Computed values

[ωB97M-V/SMD//B3LYP-D4] second intermediate in the F⁻-mediated aqueous cleavage of the Ge-O bond of the GeO2 model cluster Ge(OGeH3)2(OH)-OGeH3, 3 further explicit waters, etchant at 1 mol/L, associative path; at this point: adduct: WBI(Ge–O_leaving) = 0.72, IAO charge on the central Ge atom = 1.69 e, IAO partial charge of the leaving oxygen atom = -0.96 e, new-bond Ge–F Wiberg index = 0.48
[ωB97M-V/SMD//B3LYP-D4] third intermediate in the aqueous cleavage of the Ge-O bond of Ge(OH)3-OGe(OH)3 (a cluster model of GeO2) by acid hydrolysis with H3O⁺, 6 further explicit waters, etchant at 1 mol/L, associative path; at this point: adduct: WBI(Ge–O_leaving) = 0.31, IAO charge on the central Ge atom = 1.75 e, IAO partial charge of the leaving oxygen atom = -0.80 e